Computed values

r²SCAN+D3(BJ) predicts that a Cd-on-In substitution (Cd_In) (next to 1 In and 3 Se) in ordered InTe0.5Se0.5 in #186 (1 in 16) (remark: doubtful: the moment doesn't fit the electron count, so bands are partly filled on this k-mesh) has a net spin moment of the cell of 0.556 μB and a largest spin moment on one atom of 0.031 μB.
r²SCAN gives Cl substituting for O (next to 4 Be) in Be3CuO4 in Amm2 (1 in 16) a net spin moment of the cell of 3 μB and a largest spin moment on one atom of 0.528 μB.
PBEsol predicts that a neutral vacancy on the Ag sublattice (V_Ag) in Ag2Cl5Na3 in #71 (30-atom cell) (remark: doubtful) has a net spin moment of the cell of 0.995 μB.
PBE predicts that a P-on-O substitution (P_O) in ClNa3O in #221 (25% P) has a net spin moment of the cell of 1 μB and a largest spin moment on one atom of 0.291 μB.
AM05 predicts that F substituting for O (site 2 of 3) in Li3CrO4 in Pmn21 (6.25% F) (remark: doubtful) has a net spin moment of the cell of 5 μB.
PBEsol gives C substituting for N in Mg4HfN4 in P-43m (1 in 16) a net spin moment of the cell of 0.998 μB and a largest spin moment on one atom of 0.296 μB.
PBEsol gives a neutral vacancy on the N sublattice (V_N) (site 4 of 8) in GeN4Si2 in #6 (28-atom cell) (remark: doubtful) a net spin moment of the cell of 0.457 μB and a largest spin moment on one atom of 0.066 μB.
r²SCAN predicts that neutral Ru on the Ge site (Ru_Ge) in GeRu in #221 (32-atom cell) (remark: doubtful) has a net spin moment of the cell of 0.296 μB and a largest spin moment on one atom of 0.241 μB.
revPBE gives a neutral vacancy on the Ga sublattice (V_Ga) (site 2 of 2) in AlGa2O6Sc in #8 (30-atom cell) a net spin moment of the cell of 3 μB and a largest spin moment on one atom of 0.647 μB.
PBE gives a neutral vacancy on the H sublattice (V_H) (next to 1 Ca, 1 H and 2 Mg) in CaH8Mg3 in #71 (24-atom cell) a net spin moment of the cell of 1 μB and a largest spin moment on one atom of 0.404 μB.
LDA predicts that Te substituting for I in a sheet of NbS2I2 (25% Te) (remark: doubtful: the moment doesn't fit the electron count, so bands are partly filled on this k-mesh) has a net spin moment of the cell of 0.769 μB and a largest spin moment on one atom of 0.194 μB.
PBE gives a neutral vacancy on the Hf sublattice (V_Hf) in ordered SrHf0.5Ti0.5O3 in #87 (40-atom cell) a net spin moment of the cell of 4 μB and a largest spin moment on one atom of 0.343 μB.